DFT results

tetragonal InMg₂NaSe₄ (space group I-42m, No. 121)
functional: r²SCAN+rVV10 shifted to the HSE06 gap
n_⊥c (λ = 589 nm): 2.28
index of refraction for c-polarized light (589 nm): 2.30